Simulation summary

Cd3PbS3Se in Amm2 | DFT-PBEsol | mean atomic volume 28 Å³/atom
MnPd8 in I4/mmm, -1.5% biaxial strain in the (110) plane, other dimensions held | HSE12 | electronic density of states near the Fermi level (within about 0.2 eV) 0.361 states/eV per atom | spin polarization near E_F -57.02 % | largest atomic spin magnetic moment 4.442 μ_B
TiIr in P4/mmm | DFT-PBEsol | electronic density of states near the Fermi level (within about 0.2 eV) 0.979 states/eV per atom | average band velocity magnitude at E_F 4.312 10⁵ m/s
Pd6NiBi in P4/mmm | AM05 | electronic density of states near the Fermi level (within about 0.2 eV) 1.457 states/eV per atom | spin polarization near E_F -41.87 % | largest atomic spin magnetic moment 0.678 μ_B